Computed values

| Formula | Symmetry | Functional | Enthalpy of formation [eV/atom] |
|---|---|---|---|
| Sr4PbO5 | I4, #79 | DFT (r2SCAN) | -2.62 |